DFT results

1. a-InGaZnO4 (cooling rate 270 K/ps), Ga atom (bonded to 4 O; 2.81 Å from the defect) at interstitial H (charge -1; as a hydroxyl; nearest metals In at 2.6 Å, In at 2.7 Å, Ga at 2.8 Å, In at 2.8 Å and In at 3.0 Å): DFT-r2SCAN (remark: not checked against measurements; a learned potential made the glass; metals trap two of the electrons, and in HSE06 such forms are almost never as stable as charge +1; includes a lasting rearrangement of the glass; without the cell's charged background, about 0.2 eV higher per unit of positive charge; with the core hole its sign may differ) initial-state Ga 1s core-level binding energy shift relative to the Ga average in the defect-free film 0.09 eV, ΔEB(Ga 1s, initial state) with respect to the same site in the defect-free cell -0.08 eV
2. a-SiO2 (4.1 OH/nm²), reaction O-[C4H12NSi]* + HfCp2Cl2 → O-Hf(C5H5)2Cl* + [C4H12NSi]Cl (HfCp2Cl2 = dichlorobis(cyclopentadienyl)hafnium) at a full inhibitor layer of bis(dimethylamino)dimethylsilane (bound by SiMe2(NMe2)2 + H* → SiC4H12N* + C2H7N; 2.1 per nm²), supercell area of 1.45 nm²: r2SCAN+rVV10 (remark: not checked against measurements; a higher saddle may lie on the way; one patch of a glass that a learned potential made; the slab has a lower form) saddle-point energy relative to the isolated reactants 2.39 eV, activation energy from the adsorbed state 3.25 eV